Calculated properties

formula  case  theory  result
TaS2  2D slab  PBE+D3(BJ)  electronic density of states near the Fermi level (within about 0.2 eV) 0.744 states/eV per atom
HfSTe  2D slab  GGA-PBEsol  electronic density of states near the Fermi level (within about 0.2 eV) 0.238 states/eV per atom
NbS2  sheet, two layers, turned 180°, S over a hollow  PBE+D3(BJ)  electronic density of states near the Fermi level (within about 0.2 eV) 0.831 states/eV per atom; interlayer binding energy of the bilayer 0.565 J m-2